We ran r2SCAN+SOC on CsAg₃Se₂ in C2/m (remark: The undoped crystal's own electrons and holes change the coefficient by 10 μV/K or more up to 10¹⁸ per cm³ at 600 K and up to 10¹⁹ at 900 K, and the second set's often at heavier doping and lower temperature too. Those values, of which some even have their sign reversed, hang on the gap, and on giving electrons and holes the same relaxation time. r2SCAN usually makes a gap too narrow. HSE06 gives these bands a gap of 0.94 eV) and found that its undoped thermopower S at 300 K with relaxation time inversely proportional to the DOS is -813 uV/K, its undoped thermopower S at 600 K with relaxation time inversely proportional to the DOS is -408 uV/K and its undoped thermopower S at 900 K with relaxation time inversely proportional to the DOS is -273 uV/K.